Computed values

| compound | symmetry | case | method | remark | result |
|---|---|---|---|---|---|
| beta-Sn3N4 | P63/m | - | PET-MAD-S 1.6 (machine-learned potential) | - | C44 30.93 GPa |
| tetragonal YAg2P2 | I4/mmm | - | DFT-PBE | - | V/N 18.7 Å^3/atom |
| orthorhombic yttrium(III) selenide (Y2Se3) | Pnma | +2% biaxial strain in the (001) plane, other dimensions held | rev-vdW-DF2 | - | mean nearest-neighbor separation 2.930 Å; minimum first-shell distance around Y 2.902 Å; maximum first-shell Y–neighbour separation r_max 3.026 Å |
| SrCa3Zn2As4 | Amm2 | - | DFT-PBEsol | doubtful: the gap is so narrow that the bands may be inverted | CBM effective mass 0.62 m_e |